Computed values

As4S4TeSe (Imm2, no. 44), +3% uniaxial deformation along [100], cell otherwise fixed by r2SCAN+D3(BJ) => calculated minimum direct energy gap 1.852 eV
In6MoO12 (R-3, no. 148) by PBE (remark: doubtful: it includes the strain energy of another functional's geometry) => E_form -1.55 eV atom⁻¹
NaCaCoF6 (C2/c, no. 15) by PBE+U => largest on-site spin moment 3.270 μ_B
VCo3 (I4/mmm) by MACE-MPA-0 (machine-learned potential) => softest optical mode frequency at q = 0 (negative if unstable) 158.2 cm-1